{"compound": "CoTi2NbS6", "space_group": "R-3", "method": "r2SCAN", "volume [Å³ per atom]": 17.3}
{"compound": "ZnRh2O4 spinel", "system": "temperature: 900, bands: hse06, carriers: electrons, doping: 19", "method": "AMSET without the carriers' screening of phonons (r²SCAN's bands fitted to HSE06's, with spin-orbit coupling)", "AMSET electron drift mobility at T = 900 K [cm²/(V s)]": 16, "electron mobility μ_e at 900 K along the second-highest-mobility axis (AMSET) [cm²/(V s)]": 16, "Fröhlich scattering fraction for electrons in the impurity-free crystal at 900 K [%]": 94, "polar optical phonon scattering rate of electrons in the pure crystal at 900 K [per ps]": 155.0, "electron drift mobility μ computed using AMSET at a carrier density of 10¹⁹ cm⁻³ and 900 K [cm²/(V s)]": 14, "electrical conductivity at an electron concentration of 10¹⁹ cm⁻³ and 900 K (AMSET) [S/cm]": 22}